Computed values

PBEsol on r2SCAN+rVV10 geometries run on a shorted capacitor of wurtzite Al0.67Sc0.33N (0001) between N-ended NbN(111) electrodes, 8 cation planes thick, ordered alloy with zigzag chains of the rarer cation, rock-salt NbN strained to fit the film, abrupt single-domain model (remark: the same calculation in r2SCAN+rVV10 missed its lab check; the electrode is strained by up to 5.0%; an electrode reconstructed; includes any change in the interface's bonding) finished: electron barrier change ΔΦn upon polarization switching (away from the electrode minus toward it) = 0.12 eV
LDA on r2SCAN+rVV10 geometries run on metal-ferroelectric-metal stack of (001)-oriented Pca2_1 Hf₀.₅Zr₀.₅O₂ and Ta(001) electrodes at zero bias, sharp-interface monodomain model, 8 cation planes, ordered alloy supercell, Ta (bcc, Im-3m) strained to the film's in-plane cell, cubic fluorite reference for P (remark: the same calculation in r2SCAN+rVV10 missed its lab check; includes any change in the interface's bonding) finished: electron barrier change ΔΦn upon polarization switching (away from the electrode minus toward it) = 0.30 eV
LDA on r2SCAN+rVV10 geometries run on short-circuited Pt(001)/PbTiO₃(001)/Pt(001) capacitor with a tetragonal P4mm film, 17 cation planes thick, ending in PbO, fcc Pt strained to fit the film, abrupt single-domain model, with La in place of all the outermost cations at its top interface, at the top electrode (remark: the same calculation in r2SCAN+rVV10 missed its lab check; carriers spilled into the film in r2SCAN+rVV10, so barriers and fields reflect a pinned band edge, not the interface; a band edge is near the Fermi level in r2SCAN+rVV10, so carriers may spill into the film; includes any change in the interface's bonding) finished: electron barrier change ΔΦn upon polarization switching (away from the electrode minus toward it) = 1.87 eV
RPBE on r2SCAN+rVV10 geometries run on a shorted capacitor of polar (Pca21) Hf0.5Zr0.5O2 (001) between Ti-ended TiN(111) electrodes, 8 cation planes thick, ordered alloy, rock-salt TiN strained to fit the film, abrupt single-domain model, polarization counted from cubic fluorite, with 1/2 O added for each outermost cation at its top interface, at the bottom electrode (remark: the same calculation in r2SCAN+rVV10 missed its lab check; includes any change in the interface's bonding) finished: electron barrier change ΔΦn upon polarization switching (away from the electrode minus toward it) = 0.32 eV
RPBE on r2SCAN+rVV10 geometries run on a shorted capacitor of wurtzite Al0.67Sc0.33N (0001) between Al(111) electrodes, 16 cation planes thick, ordered alloy with zigzag chains of the rarer cation, fcc Al strained to fit the film, abrupt single-domain model (remark: the same calculation in r2SCAN+rVV10 missed its lab check; an electrode reconstructed; includes any change in the interface's bonding) finished: electron barrier change ΔΦn upon polarization switching (away from the electrode minus toward it) = -0.18 eV
LDA on r2SCAN+rVV10 geometries run on wurtzite-phase Al₀.₆₇Sc₀.₃₃N(0001) film with top and bottom TiN(001) electrodes shorted together, thickness = 8 cation planes, lower-concentration cation in ordered zigzag chains, misfit strain applied to the rock-salt TiN electrodes, abrupt interfaces and a single domain assumed (remark: the same calculation in r2SCAN+rVV10 missed its lab check; the electrode is strained by up to 5.6%; a band edge is near the Fermi level in r2SCAN+rVV10, so carriers may spill into the film; includes any change in the interface's bonding) finished: electron barrier change ΔΦn upon polarization switching (away from the electrode minus toward it) = 0.94 eV
r2SCAN+rVV10 run on ferroelectric o-phase (Pca21) Hf₀.₅Zr₀.₅O₂ (001) layer between two grounded W (110) contacts, sharp-interface monodomain model, 10 cation planes, ordered alloy supercell, W (bcc, Im-3m) strained to the film's in-plane cell, cubic fluorite reference for P (remark: this method missed its lab check; includes any change in the interface's bonding) finished: electron barrier change ΔΦn upon polarization switching (away from the electrode minus toward it) = -0.37 eV, switching-induced shift of the electron injection barrier, extrapolated to a thick film (P away from minus toward the electrode) = -0.35 eV, effective electrode screening length (λ_eff) = -0.028 angstrom
r2SCAN+rVV10 run on WZ Al₀.₇₅Sc₀.₂₅N(0001) between B-terminated ZrB₂(0001) plates with no voltage across them, abrupt-interface single-domain slab with 8 cation planes, minority cations forming ordered zigzag chains, film lattice imposed in plane on AlB₂-type ZrB₂ (remark: this method missed its lab check; includes any change in the interface's bonding) finished: electron barrier change ΔΦn upon polarization switching (away from the electrode minus toward it) = -1.18 eV, switching-induced shift of the electron injection barrier, extrapolated to a thick film (P away from minus toward the electrode) = -1.11 eV, effective electrode screening length (λ_eff) = -0.042 angstrom